Simulation summary

compound & symmetry & method & result & measured \\
\hline
monoclinic Sc$_2$Se$_3$ & C2/m & DFT (r2SCAN) & out-of-plane hole effective mass (⊥ ab) 0.51 m₀; m*$_h$,a 0.58 m₀; hole effective mass along [010] 0.62 m₀ & - \\
monoclinic Cs$_2$Pt$_3$O$_8$ & C2/m & DFT (r2SCAN) & number of 5p electrons per cesium atom in filled states 5.9; DOS-weighted average of E − E$_F$ over occupied Cs 5p states -7.71 eV; number of 5d electrons per platinum atom in filled states 7.5; DOS-weighted average of E − E$_F$ over occupied Pt 5d states -4.48 eV; number of 2p electrons per oxygen atom in filled states 4.8; DOS-weighted average of E − E$_F$ over occupied O 2p states -3.78 eV & - \\
tetragonal Ni$_4$RuGa$_5$ & P4/mmm & DFT (r2SCAN) & formation enthalpy -0.36 eV atom⁻¹ & - \\
Rb2CaNp3O12 & C2/m & DFT (r2SCAN) & magnetic moment per atom 0.06 μ_B/atom & - \\
Mn2Ni3Ga & P-3m1 & DFT (r2SCAN) & real part ε$_1$ of the complex permittivity for 633 nm light -0.41; imaginary dielectric function ε$_2$(633 nm) 14 & - \\
β′-As$_2$Te$_3$ & - & r2SCAN+rVV10 shifted to the HSE06 gap & static refractive index n(0) 6.42; high-frequency dielectric constant 41.2; n at 589 nm 5.88; long-wavelength birefringence 0.785; birefringence at 589 nm 1.648; energy at which direct absorption first reaches 1 per micrometre 0.76 eV & As2Te3 (phase not stated): refractive index = 3.8 (film, wavelength 1-8 um) \\
tetragonal VNi$_4$Al$_5$ & P4/mmm & DFT (r2SCAN) & ⟨V$_{Bader}$⟩(V) 14.3 Å^3; ⟨V$_{Bader}$⟩(Ni) 17.9 Å^3; ⟨V$_{Bader}$⟩(Al) 7.4 Å^3 & - \\
orthorhombic GeSbSe & Pnna & r2SCAN+rVV10 & hull distance 14 meV per atom; cohesive energy per atom 3.33 eV atom⁻¹; crystal density 5.10 g/cm^3; ΔH$_f$ (incl. SOC) -0.147 eV atom⁻¹ & - \\
monoclinic TlCu$_3$Br$_8$ & Pm & r2SCAN+U+rVV10 & number of 6s electrons per thallium atom in filled states 1.2; DOS-weighted average of E − E$_F$ over occupied Tl 6s states -7.00 eV; number of 6p electrons per thallium atom in filled states 1.4; number of 3d electrons per copper atom in filled states 9.6; DOS-weighted average of E − E$_F$ over occupied Cu 3d states -3.31 eV; number of 4p electrons per bromine atom in filled states 5.4 & - \\
monoclinic La$_2$CrC$_2$ & C2/m & DFT (r2SCAN) & magnetic moment per atom 0.00 μ_B/atom & - \\
tetragonal BaAgAuSn$_2$ & I$\bar{4}$m2 & DFT (r2SCAN) & closest Ag–Sn contact distance 2.80 Å; closest Au–Sn contact distance 2.80 Å; closest Ba–Sn contact distance 3.73 Å & - \\
monoclinic C$_{14}$H$_8$N$_2$S$_2$ & P2$_1$/c & r2SCAN+rVV10 & dE_g/dP -103 meV/GPa; calculated dE_g/d ln V 1.35 eV; calculated logarithmic volume derivative of the minimum direct bandgap 1.35 eV; bulk modulus 13.1 GPa & - \\
monoclinic Ga$_2$SbOCl$_7$ & P2$_1$/m & r2SCAN+rVV10 shifted to the HSE06 gap & energy at which direct absorption first reaches 1 per micrometre 5.04 eV; calculated absorption onset energy minus bandgap 0.04 eV; energy at which direct absorption first reaches 10 per micrometre 5.08 eV; α at 589 nm (direct transitions only) 0.00 per μm; ideal solar cell efficiency for a 0.5 μm thick absorber with direct absorption only 0.0 % & - \\
rhombohedral Sc$_8$CS$_4$ & R$\bar{3}$m & DFT (r2SCAN) & interband contribution to ε$_2$ at 0.5 eV 44; interband contribution to ε$_2$ at 0.75 eV 36; interband contribution to ε$_2$ at 1 eV 28; interband contribution to ε$_2$ at 1.25 eV 21; interband contribution to ε$_2$ at 1.5 eV 19; interband contribution to ε$_2$ at 2 eV 12 & - \\
CaAg5 & F-43m & DFT (r2SCAN) & Fermi-level density of states 0.38 per eV per atom & - \\
CaZn11 & I41/amd & DFT (r2SCAN) & number of 3d electrons per zinc atom in filled states 10; DOS-weighted average of E − E$_F$ over occupied Zn 3d states -7.90 eV & - \\